Calculated properties

GaCo2Nb2 in P4/mbm, #127 by r²SCAN → total energy of the lowest non-AM ordering minus that of the lowest AM ordering 2.9 meV per magnetic atom
NiTi2 in I4/mcm, #140 by r²SCAN → total energy of the lowest non-AM ordering minus that of the lowest AM ordering 18 meV per magnetic atom